Formula, Symmetry, Theory, Remark, Mixing energy relative to Cs3TlF4 and K3TlF4 in the R3m structure [meV/atom]
CsK2TlF4, Cm, HSE06, doubtful: it includes the strain energy of another functional's geometry, 30.36